Simulation summary

crystal; symmetry; case; method; mean atomic volume [Å³/atom]
CuAu-ordered Al0.5Ga0.5As; -; -; DFT (PBE); 24
monoclinic ordered Ge0.25Si0.75O2; P2/m; +1% (001) biaxial strain; SevenNet-l3i5 (machine-learned potential); 8